Simulation summary

We ran a mean-field microkinetic model on rev-vdW-DF2 (worse than guessing on published processes) on thermal ALD of Mo on Mo(110) from MoCl4, then O2, then H2 (doses: 10 Pa for 2 s then 100 Pa for 10 s then 100 Pa for 10 s, with 5 s purges) (remark: this model missed its lab check; saturation is unsure, as dense layers rebuild the surface; no growth of Mo; that may be false, as this functional puts deposition too far uphill) and found that its net growth per cycle of molybdenum at a deposition temperature of 300 °C is 0.00 atoms/nm² and its net growth per cycle of molybdenum at a deposition temperature of 400 °C is 0.00 atoms/nm².